Computed values

| Compound | Case | Functional | Remark | Log10 of the equilibrium fractional coverage by the intact molecule, ignoring reactions (250 °C) |
|---|---|---|---|---|
| (101) surface of α-cristobalite SiO2 with 4.9 Si–H bonds per nm² | HfCl4 adsorbed, supercell area 1.63 nm², p_gas = 10 Pa | transition-state theory on optB88-vdW//r2SCAN+rVV10 | not checked against measurements | -8.2 |